Calculated properties

We ran HSE06 on the neutral P vacancy (site 1 of 5) in trigonal ordered In0.25Al0.75P0.625As0.375 (P3m1, No. 156) (48-atom cell, from the pure elements) (remark: doubtful: it includes the strain energy of another functional's geometry) and found that its formation enthalpy is 4.66 eV.
When Sc incorporated on the Zr sublattice in hexagonal ZrNiAl (P-62m, No. 189) (1 in 9) is calculated with r²SCAN, the density of electronic states g(E) within roughly 0.4 eV on either side of the Fermi level is 0.501 states/eV per atom.